formula; functional; remark; result
isolated Cu adatom on one W layer pseudomorphic with Ru(0001); r2SCAN+rVV10; the added element's arrangement is assumed; "distance to the nearest W atom (at its lowest site) 2.56 Å; height above the clean surface's outermost atom (at its lowest site) 2.03 Å; Bader charge (at its lowest site) -0.13 e; magnitude of its Hirshfeld spin moment (at its lowest site) 0.00 μB; energy in the hcp hollow less that in the fcc hollow -0.056 eV"
single Mo adatom on W_1ML/Mo(110) (pseudomorphic); r2SCAN+rVV10; the added element's arrangement is assumed; "distance to the nearest W atom (at its lowest site) 2.45 Å; height above the clean surface's outermost atom (at its lowest site) 1.84 Å; Bader charge (at its lowest site) -0.08 e; magnitude of its Hirshfeld spin moment (at its lowest site) 0.00 μB"
lone Cu adatom on the Bi-alloyed W(110) surface, with Bi in 25% of top-layer sites; r2SCAN+rVV10; "the adatom is metastable, as it's lower once it enters or rearranges the surface; the added element's arrangement is assumed"; "distance to the nearest W atom (at its lowest site) 2.57 Å; height above the clean surface's outermost atom (at its lowest site) 0.76 Å; Bader charge (at its lowest site) -0.27 e; magnitude of its Hirshfeld spin moment (at its lowest site) 0.00 μB"
isolated F adatom on the clean (001) surface of tetragonal β-Mo₂N-type W₂N; rev-vdW-DF2; the surface is metastable, as it has a lower form; "distance to the nearest W atom (at the easiest hop's saddle) 2.10 Å; height above the clean surface's outermost atom (at the easiest hop's saddle) 1.40 Å; Bader charge (at the easiest hop's saddle) -0.72 e; magnitude of its Hirshfeld spin moment (at the easiest hop's saddle) 0.00 μB"
isolated Ru adatom on one W layer pseudomorphic with Ta(110); r2SCAN+rVV10; the added element's arrangement is assumed; "distance to the nearest W atom (at its lowest site) 2.38 Å; height above the clean surface's outermost atom (at its lowest site) 1.70 Å; Bader charge (at its lowest site) -0.68 e; magnitude of its Hirshfeld spin moment (at its lowest site) 0.00 μB"
lone Ru adatom on the W-alloyed Co(0001) surface, with W in 25% of top-layer sites; RPBE; "functionals disagree on its spin; the added element's arrangement is assumed"; "distance to the nearest W atom (at its lowest site) 2.33 Å; height above the clean surface's outermost atom (at its lowest site) 1.84 Å; Bader charge (at its lowest site) -0.23 e; magnitude of its Hirshfeld spin moment (at its lowest site) 0.83 μB"
O monomer on monolayer WSe₂; r2SCAN+rVV10; -; "distance to the nearest W atom (at its lowest site) 1.98 Å; height above the clean surface's outermost atom (at its lowest site) -1.67 Å; Bader charge (at its lowest site) -1.19 e; magnitude of its Hirshfeld spin moment (at its lowest site) 0.00 μB"